Simulation summary

- layered hexagonal AlN alloyed with Zn and Si (8.33% and 8.33% of the cation sublattice, respectively), flat layers imposed, film constrained in plane to the (0001) net of the wurtzite phase, equibiaxial strain +2%, alloy modeled by one Al40Zn4Si4N48 SQS: HSE06 on r2SCAN+rVV10 geometries (remark: not checked against measurements) highest filled level relative to the wurtzite film's (aligned at the anions) 0.73 eV, lowest empty level relative to the wurtzite film's (aligned at the anions) 0.80 eV